First-principles data

surface Si vacancy on Ru/Si-terminated RuSi(211) (CsCl structure), unreconstructed by PBEsol + transition-state theory with r2SCAN vibrations (remark: the same calculation in r2SCAN missed its lab check on pure metals' adatoms; this ideal face wouldn't be stable in equilibrium) -> log10[D_d (cm²/s)] across [01-1] at T = 300 °C -22.9, base-10 logarithm of the surface mass-transport coefficient δD in cm³ s⁻¹ across [01-1] at 100 °C, stoichiometric material -69.4, base-10 logarithm of the surface mass-transport coefficient δD in cm³ s⁻¹ across [01-1] at 300 °C, stoichiometric material -48.4, base-10 logarithm of the surface mass-transport coefficient δD in cm³ s⁻¹ across [01-1] at 400 °C, stoichiometric material -42.6
bare non-crystalline InGaZnO4, surface Ga atom (bonded to 4 O, and to N of the adsorbate; 1.9 Å below the adsorbate-free surface's top heavy atom) beside intact adsorbed SiH(NMe2)3, coverage 0.86 × 10¹⁴ cm⁻² by PBEsol ΔSCF on r2SCAN+rVV10 geometries (remark: its lab check passed, but had no case like this; one small patch, and a learned potential made the glass; at best metastable, as a reacted form is lower; a bond of the surface opens) -> Ga 2p3/2 CLS relative to the substrate component -0.06 eV